tantalum(V) fluoride (TaF$_{5}$) (space group Cc) | r2SCAN + spin-orbit coupling | spin-orbit-induced spin splitting in the valence band: 1 meV | conduction-band spin splitting Δ$_{c}$: 51 meV
BiFe$_{2}$Nb$_{2}$Sb (space group Pm) | r2SCAN + spin-orbit coupling | spin-orbit-induced spin splitting in the valence band: 0.00 meV | conduction-band spin splitting Δ$_{c}$: 0.00 meV